DFT results

At the r2SCAN+rVV10 level, Ba3ZnTe2S3 (No. 176) shows a density of 5.01 g/cm³, an energy above competing phases of 61 meV/atom and a cohesive energy of 4.25 eV/atom.
At the r2SCAN+rVV10 level, the Ni4Bi3(111) surface (No. 63) (no spin) shows a surface energy of 0.89 J/m².
At the r2SCAN meta-GGA level, Pb2Re2O9 (No. 82) shows a formation energy of -1.65 eV per atom.
According to r2SCAN meta-GGA, RbBaYSe3 (No. 12) has a formation energy of -2.10 eV per atom.
According to strained cells' stresses (r2SCAN+rVV10), AgAuAs2Te2 (No. 14) (temperature: 600, bands: hse06, carriers: holes, doping: 19) has a longitudinal modulus, as AMSET was given it of 57 GPa.
According to r2SCAN+U, BaCo(SO4)2 (No. 130) has a formation energy of -2.01 eV per atom.
According to r2SCAN+rVV10, MgTe8 (No. 5) has a volume of 33.0 Å³ per atom.
At the HSE06 hybrid DFT level, Al2SiSe (I-42d) shows a complexity factor of the holes in HSE06 of 6.6, a hole mass in HSE06, in the lightest direction of 0.54 mₑ, a hole mass in HSE06, in the heaviest direction of 0.82 mₑ, a least vertical distance from the holes' band to the next, near its edge, in HSE06 of 0.03 eV, an assured complexity factor of the holes in HSE06 of 2.0 and an assured density-of-states mass of the holes in HSE06 of 1.51 mₑ.
At the DFT (PBEsol) level, HoAlB4 (No. 65) shows a phonon-limited resistivity at 300 K of 10.9 μΩ cm.
According to HSE06 hybrid DFT, phosphorus dioxide fluoride (No. 33) has a magnetic moment of 0.00 μB per atom.
According to r2SCAN+rVV10, ordered InSe0.25S0.75 (No. 194) has a shear modulus of 16 GPa and a Young's modulus of 41 GPa.
At the r2SCAN meta-GGA level, Y2AlTeSeBr3Cl2 (No. 2) shows a shear modulus of 5 GPa and a Young's modulus of 13 GPa.